Calculated properties

- a Ga vacancy near the interface of Al2O3 on As-terminated In0.5Ga0.5As(001), 5.4 Å into the In0.5Ga0.5As from interface 1, the upper As-terminated (001) face of In0.5Ga0.5As against Al2O3, at a site bonded to 4 As: HISS (remark: one site in one model; shallow levels aren't counted; the defect moves or rebonds away from this site) most stable defect charge state with the Fermi energy at the valence-band maximum of In0.5Ga0.5As 3 e, lowest-energy charge state with the Fermi level at the In0.5Ga0.5As CBM -3 e